DFT results

formula	symmetry	functional	remark	Ba2TiNbO6–Ca2TiNbO6 mixing energy (P4/mmm endmembers as reference) [meV atom⁻¹]
BaCaTiNbO6	P4mm, No. 99	RPBE	doubtful: it includes the strain energy of another functional's geometry	-0.338